First-principles data

Within r2SCAN+rVV10//rev-vdW-DF2, SiHN(CH3)2 adsorbed on Si-terminated IrSi(011) (axes b < a < c) (remark: the same calculation in rev-vdW-DF2 missed its lab check) is found to have a reaction energy of formation from gaseous CH<sub>4</sub>, NH<sub>3</sub>, SiH<sub>4</sub> and H<sub>2</sub> of -0.92 eV.
SiH<sub>2</sub>I<sub>2</sub> on an a-InGaZnO<sub>4</sub> surface with an OH density of 6.9 nm⁻² (associative (non-dissociative) adsorption at 0.86 nm⁻²) was studied in r2SCAN+rVV10 (remark: one small patch, and a learned potential made the glass; the surface is metastable, as it has a lower form; at best metastable, as a reacted form is lower in r2SCAN+rVV10), where its shortest Si(adsorbate)-O(surface) bond length equals 1.90 angstrom, its min. d(H···I), H-bond with surface O-H as the donor equals 2.81 angstrom, its largest I-Si bond length change upon adsorption equals 0.254 angstrom and its largest Si-H bond length change upon adsorption equals -0.005 angstrom.
Within r2SCAN on r2SCAN+rVV10 geometries, a Mo atom (in ClMoO2; bonded to 2 O and Cl, and to N of the surface) of the adsorbed product of the step N-H* + MoO2Cl2 → N-MoO2Cl* + HCl on (111)-oriented TiN with one NH on every N site of the next growth layer (areal coverage of 1.08 per square nanometer) (remark: an idealized termination; the product may have lower forms) is found to have an atoms-in-molecules (AIM) charge on Mo in the ground state of 2.42 e, a Mo Bader charge (core-hole state, incl. hole charge) of 1.98 e and an adsorbate Bader electron gain in the core-hole state (overstates charge transfer) of 1.18.
wurtzite AlN with Mg on 8.33% of the cation sites and Ti on 8.33% of the cation sites ((0001) film at 0% biaxial strain, one quasi-random Al40Mg4Ti4N48 cell, single domain) was studied in DFT (LDA) (remark: not checked against measurements), where its e<sub>33</sub> equals 2.02 C/m2, its e<sub>31</sub> equals -0.67 C/m2, its e<sub>15</sub> equals -0.31 C/m2 and its effective thin-film piezoelectric coefficient e<sub>31</sub>,f equals -1.50 C/m2.
Gd-doped polar orthorhombic ZrO<sub>2</sub> (Pca2₁) with Gd on 6.25% of cation sites and charge-compensating vacancies on 1.56% of O sites ((111) film, +1% biaxial strain, one Zr<sub>30</sub>Gd<sub>2</sub>O<sub>63</sub> SQS) was studied in r2SCAN+rVV10, where its volume per cation equals 34.82 Å3, its mean polar off-site displacement of the anion sublattice from fluorite equals 0.250 angstrom and its half the trace of the in-plane stress tensor (tensile positive) equals 3.7 GPa.
Within DFT-PBEsol, the band of the antisymmetric N-H stretch of NH2 bonded to Si (one mode per cell) at the reacting site after the step NH3(g) → NH2* + H* (at the two atoms of one dimer (bare Si and bare Si)) on clean Si(001)-2×1 (2.4 nm² cell) (remark: not checked against measurements; the product may have lower forms) is found to have an I<sub>IR</sub> per cell (E ⊥ surface) of 0.0 km/mol.
Within rev-vdW-DF2, a bilayer van der Waals heterostructure of SnS<sub>2</sub> on GaSe with parallel AbbA BcA stacking (sites labeled bottom to top, uppercase for anions and lowercase for cations, strained to the same lattice parameter) (remark: not checked against measurements) is found to have a computed band-gap energy of 0.6 eV.
Mo(CO)6 adsorbed on a full inhibitor layer of methanethiol (bound by MeSH → CH3S* + ½ H2; 7.8 per nm²), less one molecule per cell, on bare Mo(110) (1.54 nm² cell) was studied in r2SCAN+rVV10, where its shortest distance from the molecule's C to an inhibitor's H equals 2.62 angstrom, its elevation of the precursor's Mo above the highest non-hydrogen atom of the undisturbed layer equals 3.0 angstrom and its net Bader charge of the adsorbed molecule equals -0.14 e.
Within transition-state theory with Eckart tunneling on ωB97M-V//ωB97X-D3(BJ), the oxidative addition reaction Ru(CO)<sub>3</sub> + NH<sub>3</sub> → RuH(NH<sub>2</sub>)(CO)<sub>3</sub> in the gas phase (remark: this method missed its lab check on rates; overstated, as the saddle lies below the reactants; may be far slower at low pressure) is found to have a decadic logarithm of the reaction rate constant in cm³ per molecule per second at 100 °C in the high-pressure limit of -10.8, a decadic logarithm of the reaction rate constant in cm³ per molecule per second at 200 °C in the high-pressure limit of -11.4, a decadic logarithm of the reaction rate constant in cm³ per molecule per second at 300 °C in the high-pressure limit of -11.8 and a decadic logarithm of the reaction rate constant in cm³ per molecule per second at 400 °C in the high-pressure limit of -12.1.
Within PBE0-D3(BJ)//ωB97X-D3(BJ), the gas-phase dissociation GeH2Et2 → GeHEt2 + H (remark: not checked against measurements) is found to have a bond dissociation energy D_0 of 3.46 eV.
one Ca atom on free-standing monolayer 1H-WS2 with two S vacancies, one in each face and as close as they can be was studied in RPBE on r2SCAN+rVV10 geometries (remark: the same calculation in r2SCAN+rVV10 missed its lab check), where its E<sub>sheet</sub> + E<sub>free</sub> atom − E<sub>sheet</sub>+atom at the most stable site equals 2.37 eV, its energy of the transition state for crossing the sheet, with the free atom as zero equals 5.20 eV, its ΔE at the most stable site, relative to an adatom on the defect-free sheet equals -2.12 eV and its energy at the top of the pass-through path measured from the adatom state on the pristine monolayer equals 5.45 eV.
Within r2SCAN molecular dynamics, one impact of a neutral 8 eV He atom on clean W(100) surface (normal incidence, impact parameters 1.18 and 1.79 Å to two top-layer W atoms, slab at 0 K, depth measured from the topmost host atom, positive inward) (remark: one trajectory, not a mean) is found to have a projectile d<sub>NN</sub> (t = 0.7 fs) of 3.48 angstrom, a projectile d<sub>NN</sub> (t = 4 fs) of 2.88 angstrom, a projectile d<sub>NN</sub> (t = 7.4 fs) of 2.30 angstrom, a projectile d<sub>NN</sub> (t = 10.8 fs) of 1.77 angstrom, a projectile d<sub>NN</sub> (t = 14.9 fs) of 1.42 angstrom and a projectile d<sub>NN</sub> (t = 20.1 fs) of 1.58 angstrom.
Within PBEsol ΔSCF on r2SCAN+rVV10 geometries, a surface O atom (bonded to H and 3 La, and to Hf of the adsorbate; donating an H bond to N; 0.1 Å below the adsorbate-free surface's top heavy atom) beside the adsorbed product of the step O-H* + Hf(NMe2)4 → O-Hf(NMe2)3* + HNMe2 on hydroxylated hexagonal La2O3(0001), with 10.0 OH per nm² (coverage 0.83 per nm²) (remark: its lab check passed, but had no case like this; one of several forms of this termination; the surface is metastable, as it has a lower form; the substrate's O line converged slowly; the product may have lower forms; a little less sure, as it converged slowly) is found to have an O 1s binding energy shift relative to the substrate peak of 1.84 eV.
layered hexagonal (held flat) ZnO with Mg on 8.33% of the cation sites (stress-free, one quasi-random Zn44Mg4O48 cell) was studied in r2SCAN+rVV10, where its effective coordination number (ECN) of Zn equals 4.5, its average bond length of Zn equals 2.026 angstrom, its effective coordination number (ECN) of Mg equals 4.8, its average bond length of Mg equals 2.027 angstrom, its effective coordination number (ECN) of O equals 4.5 and its average bond length of O equals 2.026 angstrom.
SiBr<sub>3</sub> adsorbate on NbSi<sub>2</sub>(10-12), Si-terminated was studied in rev-vdW-DF2 (remark: some starts fell apart, so it may be short-lived), where its shortest adsorbate-to-substrate Si–Nb bond distance equals 2.58 angstrom, its shortest adsorbate-to-substrate Br–Nb bond distance equals 2.97 angstrom and its length of the longest Br-Si bond within the adsorbed species equals 2.44 angstrom.
Within r2SCAN+rVV10, the reaction C2H3O2* + H* → AcOH at a full inhibitor layer of acetic acid (bound by AcOH + OH* → C2H3O2* + H2O; 5.4 per nm²) on OH-terminated amorphous Al<sub>2</sub>O<sub>3</sub> (7.2 OH nm⁻²) (supercell area of 1.11 nm²) (remark: this method missed its lab check on layers' densities and losses; one patch of a glass that a learned potential made; other bonds change too; the slab has a lower form) is found to have an energy change of reaction, with the gaseous product released from the surface of 1.82 eV and an energy of desorption of the volatile product of 0.51 eV.